Calculated properties

With LAK, we obtain for magnesium phosphide(0001) (P-3m1) (13.0 Å film) an electron affinity χ of 1.67 eV. With DFT-r2SCAN, we obtain for a neutral interstitial O atom in HfTiSe4 (P-3m1) (24-atom cell) an electronic density of states near the Fermi level (within about 0.4 eV) of 0.095 states/eV per atom.